First-principles data

With rev-vdW-DF2, we obtain for Ni(CH₂CHCH₂)₂ on Ni/Si-terminated NiSi(111) in the presence of preadsorbed silicon (2.6 × 10¹⁴ atoms/cm²) (1.16 nm² cell) a closest Ni(ads)–Si(surf) contact of 2.21 Å, a closest C(ads)–Si(surf) contact of 1.97 Å, a longest intra-adsorbate Ni-C bond length of 2.20 Å and a longest C-C bond length in the adsorbate of 1.50 Å.